DFT results

When monoclinic ordered Cd0.25Hg0.25Zn0.5S (space group Cm) (at 6 GPa) is calculated with hybrid DFT (HSE06) (remark: without LO-TO splitting), the top zone-centre optical mode is 351 1/cm.

When orthorhombic PbSnSeTe (space group Amm2) is calculated with r²SCAN+rVV10, the unit-cell parameter a is 4.477 Å, the b lattice parameter is 4.401 Å, the unit cell dimension c is 12.21 Å, the density is 7.354 g/cm^3, the mean NN distance is 2.865 Å and the shortest Se–neighbor distance in the first coordination shell is 2.674 Å.

When trigonal TaNbSi3C5 (space group P3m1) (at 3 GPa) is calculated with hybrid DFT (HSE06), the atomic volume is 11.7 Å³/atom.

When tetragonal Ti4NbVSi4 (space group P4/m) is calculated with rMS-RPBEl, the formation enthalpy is -0.72 eV/atom.

When tetragonal ordered MgMnSi0.75Ge0.25 (space group I4mm) is calculated with DFT (r2SCAN) (remark: not the ground state), the density of states within about 0.4 eV of the Fermi energy is 0.516 states/eV per atom, the DOS spin polarization near EF is -14.93 %, the maximum zone-centre vibrational frequency of the computational cell is 355.4 1/cm, the highest spin moment of any atom is 2.669 μ_B and the alloy formation enthalpy from the P4/nmm parent compounds MgMnSi and MgMnGe is 9.209 meV/atom.

When trigonal Ga4Al2Sb3P3 (space group P3m1) is calculated with DFT (r2SCAN), the formation enthalpy is -0.29 eV/atom.

When Mo2Rh3Ag3 (space group Amm2) is calculated with r²SCAN+SOC, the formation enthalpy is 0.31 eV/atom.

We ran DFT-PBEsol on orthorhombic HfVGa (space group Imma) and found that its bulk modulus is 150 GPa.

When BaPtSe6 (space group P-1) is calculated with MS0, the directionally averaged hole effective mass (harmonic mean) is 0.888 m0.

We ran DFT-PBEsol on tetragonal ZrVGa (space group I4/mmm) (remark: without LO-TO splitting) and found that its top zone-centre optical mode is 271 1/cm.

We ran hybrid DFT (HSE06) on tetragonal Fe5Al4Si (space group P4/mmm) (+3% biaxial strain in the (110) plane) (remark: doubtful: the cell isn't fully relaxed) and found that its atomic volume is 12.4 Å³/atom.

When CdHgSeTe (space group P-6m2) is calculated with r²SCAN+rVV10, the me* is 0.16 m0.

We ran DFT (LDA) on Au5Cu (space group P4/mmm) and found that its atomic volume is 15.7 Å³/atom.

We ran DFT-PBEsol on rhombohedral MgGeN2 (space group R3m) and found that its atomic volume is 12.0 Å³/atom.

We ran MACE-MPA-0 (machine-learned potential) on ZrRuN (space group P4/nmm) and found that its G_Hill is 92.33 GPa, its Hill Young's modulus EH is 245.6 GPa, its C11 is 329.3 GPa, its C12 is 201.2 GPa, its C13 is 192.2 GPa and its C33 is 339.2 GPa.

When tetragonal Zr2TiSn (space group P4/mmm) is calculated with optB88-vdW, the atomic volume is 20.7 Å³/atom.